CaRhAs$_{2}$ in Pnma, No. 62 by r2SCAN => Ca 3d projected DOS at the Fermi level (states/eV per Ca atom) 0.27, Rh 4d projected DOS at the Fermi level (states/eV per Rh atom) 0.82, As 4s projected DOS at the Fermi level (states/eV per As atom) 0.011, As 4p projected DOS at the Fermi level (states/eV per As atom) 0.29
Sr2FeRhO6 in Fm-3m by r²SCAN+U => Sr 4d projected DOS at the Fermi level (states/eV per Sr atom) 0.041, Fe 3d projected DOS at the Fermi level (states/eV per Fe atom) 0.092, Rh 4d projected DOS at the Fermi level (states/eV per Rh atom) 1.24, O 2p projected DOS at the Fermi level (states/eV per O atom) 0.19
CuV$_{4}$Se$_{8}$ in F-43m, No. 216 by r2SCAN => Cu 3d projected DOS at the Fermi level (states/eV per Cu atom) 0.89, V 3d projected DOS at the Fermi level (states/eV per V atom) 0.76, Se 4p projected DOS at the Fermi level (states/eV per Se atom) 0.40
La$_{6}$Ir$_{3}$Ag in P2$_{1}$/m, No. 11 by r2SCAN => La 5d projected DOS at the Fermi level (states/eV per La atom) 0.71, La 4f projected DOS at the Fermi level (states/eV per La atom) 0.067, Ir 5d projected DOS at the Fermi level (states/eV per Ir atom) 0.11, Ag 4d projected DOS at the Fermi level (states/eV per Ag atom) 0.028
Mg$_{5}$Ag$_{4}$Bi in P4/mmm, No. 123 by r2SCAN => Ag 4d projected DOS at the Fermi level (states/eV per Ag atom) 0.024, Bi 6s projected DOS at the Fermi level (states/eV per Bi atom) 0.021, Bi 6p projected DOS at the Fermi level (states/eV per Bi atom) 0.40
Mg$_{3}$NbPt$_{4}$ in P4/mmm, No. 123 by r2SCAN => Nb 4d projected DOS at the Fermi level (states/eV per Nb atom) 1.02, Pt 5d projected DOS at the Fermi level (states/eV per Pt atom) 0.21
Ag$_{4}$Al$_{3}$ in Cm, No. 8 by r2SCAN => Ag 4d projected DOS at the Fermi level (states/eV per Ag atom) 0.055, Al 3p projected DOS at the Fermi level (states/eV per Al atom) 0.33
Cu$_{2}$GeTe$_{3}$ in Imm2, No. 44 by r²SCAN+rVV10 => Cu 3d projected DOS at the Fermi level (states/eV per Cu atom) 0.099, Ge 4s projected DOS at the Fermi level (states/eV per Ge atom) 0.054, Ge 4p projected DOS at the Fermi level (states/eV per Ge atom) 0.076, Te 5s projected DOS at the Fermi level (states/eV per Te atom) 0.007, Te 5p projected DOS at the Fermi level (states/eV per Te atom) 0.18
Ca$_{3}$HfRh$_{4}$ in P4/mmm, No. 123 by r2SCAN => Ca 3d projected DOS at the Fermi level (states/eV per Ca atom) 0.17, Hf 5d projected DOS at the Fermi level (states/eV per Hf atom) 0.36, Rh 4d projected DOS at the Fermi level (states/eV per Rh atom) 0.37
Sr$_{2}$In$_{3}$Sn$_{2}$ in C2/m, No. 12 by r2SCAN => Sr 4d projected DOS at the Fermi level (states/eV per Sr atom) 0.26, In 5s projected DOS at the Fermi level (states/eV per In atom) 0.053, In 5p projected DOS at the Fermi level (states/eV per In atom) 0.21, Sn 5s projected DOS at the Fermi level (states/eV per Sn atom) 0.029, Sn 5p projected DOS at the Fermi level (states/eV per Sn atom) 0.25
MgWNi6 in P4/mmm by r2SCAN => W 5d projected DOS at the Fermi level (states/eV per W atom) 0.41, Ni 3d projected DOS at the Fermi level (states/eV per Ni atom) 0.12
MoZn$_{5}$Al$_{8}$ in I-4m2, No. 119 by r2SCAN => Mo 4d projected DOS at the Fermi level (states/eV per Mo atom) 0.83, Zn 3d projected DOS at the Fermi level (states/eV per Zn atom) 0.010, Al 3p projected DOS at the Fermi level (states/eV per Al atom) 0.21
Y$_{4}$InGaO in Cmcm, No. 63 by r2SCAN => Y 4d projected DOS at the Fermi level (states/eV per Y atom) 0.19, In 5s projected DOS at the Fermi level (states/eV per In atom) 0.010, In 5p projected DOS at the Fermi level (states/eV per In atom) 0.21, Ga 4s projected DOS at the Fermi level (states/eV per Ga atom) 0.008, Ga 4p projected DOS at the Fermi level (states/eV per Ga atom) 0.17, O 2p projected DOS at the Fermi level (states/eV per O atom) 0.018
MoRh$_{6}$Ga in P4/mmm, No. 123 by r2SCAN => Mo 4d projected DOS at the Fermi level (states/eV per Mo atom) 0.76, Rh 4d projected DOS at the Fermi level (states/eV per Rh atom) 0.65, Ga 4s projected DOS at the Fermi level (states/eV per Ga atom) 0.065, Ga 4p projected DOS at the Fermi level (states/eV per Ga atom) 0.11
ScAuSi in P-6m2, No. 187 by r2SCAN => Sc 3d projected DOS at the Fermi level (states/eV per Sc atom) 0.22, Au 5d projected DOS at the Fermi level (states/eV per Au atom) 0.030, Si 3p projected DOS at the Fermi level (states/eV per Si atom) 0.070
CaLaIn in P3m1 by r2SCAN => Ca 3d projected DOS at the Fermi level (states/eV per Ca atom) 0.078, La 5d projected DOS at the Fermi level (states/eV per La atom) 0.18, La 4f projected DOS at the Fermi level (states/eV per La atom) 0.013, In 5s projected DOS at the Fermi level (states/eV per In atom) 0.004, In 5p projected DOS at the Fermi level (states/eV per In atom) 0.085
La$_{4}$InSbN in Cmcm, No. 63 by r²SCAN+rVV10 => La 5d projected DOS at the Fermi level (states/eV per La atom) 0.83, La 4f projected DOS at the Fermi level (states/eV per La atom) 0.10, In 5s projected DOS at the Fermi level (states/eV per In atom) 0.020, In 5p projected DOS at the Fermi level (states/eV per In atom) 0.59, Sb 5s projected DOS at the Fermi level (states/eV per Sb atom) 0.008, Sb 5p projected DOS at the Fermi level (states/eV per Sb atom) 0.089
Hf$_{2}$Co$_{3}$Sn$_{2}$ in R3m, No. 160 by r2SCAN => Hf 5d projected DOS at the Fermi level (states/eV per Hf atom) 0.47, Co 3d projected DOS at the Fermi level (states/eV per Co atom) 0.69, Sn 5s projected DOS at the Fermi level (states/eV per Sn atom) 0.012, Sn 5p projected DOS at the Fermi level (states/eV per Sn atom) 0.27
Sr$_{2}$Au$_{4}$Sn$_{3}$Bi in P-4m2, No. 115 by r2SCAN => Sr 4d projected DOS at the Fermi level (states/eV per Sr atom) 0.34, Au 5d projected DOS at the Fermi level (states/eV per Au atom) 0.10, Sn 5s projected DOS at the Fermi level (states/eV per Sn atom) 0.068, Sn 5p projected DOS at the Fermi level (states/eV per Sn atom) 0.51, Bi 6s projected DOS at the Fermi level (states/eV per Bi atom) 0.037, Bi 6p projected DOS at the Fermi level (states/eV per Bi atom) 0.49
TiTaPd$_{6}$ in P4/mmm, No. 123 by r2SCAN => Ti 3d projected DOS at the Fermi level (states/eV per Ti atom) 2.61, Ta 5d projected DOS at the Fermi level (states/eV per Ta atom) 1.29, Pd 4d projected DOS at the Fermi level (states/eV per Pd atom) 0.20
BaAgIn2 in R-3m by r2SCAN => Ba 5d projected DOS at the Fermi level (states/eV per Ba atom) 0.66, Ag 4d projected DOS at the Fermi level (states/eV per Ag atom) 0.069, In 5s projected DOS at the Fermi level (states/eV per In atom) 0.061, In 5p projected DOS at the Fermi level (states/eV per In atom) 0.73
Pd$_{5}$AuIn$_{2}$ in Pbam, No. 55 by r2SCAN => Pd 4d projected DOS at the Fermi level (states/eV per Pd atom) 0.28, Au 5d projected DOS at the Fermi level (states/eV per Au atom) 0.081, In 5s projected DOS at the Fermi level (states/eV per In atom) 0.16, In 5p projected DOS at the Fermi level (states/eV per In atom) 0.17
Sc$_{2}$AlSi in Amm2, No. 38 by r2SCAN => Sc 3d projected DOS at the Fermi level (states/eV per Sc atom) 0.88, Al 3p projected DOS at the Fermi level (states/eV per Al atom) 0.27, Si 3p projected DOS at the Fermi level (states/eV per Si atom) 0.13
Hf$_{4}$In$_{5}$Al$_{2}$ in P2/m, No. 10 by r2SCAN => Hf 5d projected DOS at the Fermi level (states/eV per Hf atom) 0.89, In 5s projected DOS at the Fermi level (states/eV per In atom) 0.025, In 5p projected DOS at the Fermi level (states/eV per In atom) 0.16, Al 3p projected DOS at the Fermi level (states/eV per Al atom) 0.16